Simulation summary

| crystal | system | method | remark | result |
|---|---|---|---|---|
| OH-terminated α-cristobalite SiO<sub>2</sub>(101) with 4.9 single Si-OH groups per nm² | band of the O-H stretch of weakly hydrogen-bonded OH bonded to Si (one mode per cell) at the reacting site before the step O-H* + SiH2I2 → O-SiH2I* + HI, 1.6 nm² per periodic cell | DFT (PBEsol) | not checked against measurements; rough, from few k-points | total in-plane IR intensity per cell (both components added) 540 km/mol |
| clean Si(111)-2×2 with adatoms | band of the symmetric Si-H stretch of SiH2 bonded to Cl and Si (one mode per cell) at the reacting site after the step SiH2Cl2(g) → SiH2Cl* + Cl* (at an adatom and the nearest rest atom (bare Si and bare Si)), 1.5 nm² per periodic cell | r2SCAN+rVV10 | not checked against measurements; this method's intensities are noisy on Si and Ge, and weak ones by twofold or more; the product may have lower forms | infrared intensity per cell for polarization perpendicular to the surface 9.2 km/mol |